Task: estimate the PBEsol result for fluorine substituting for oxygen (site 4 of 5) in triclinic Y₄HfZrO₁₀ in P1̄ (1 in 20) (remark: doubtful: the moment doesn't fit the electron count, so bands are partly filled on this k-mesh).
Answer: net spin moment of the cell 0.749 μB and largest spin moment on one atom 0.133 μB

Task: estimate the HSE06 result for the (001) surface of Au3Ag7 in C2/m (14.3 Å film).
Answer: work function 4.34 eV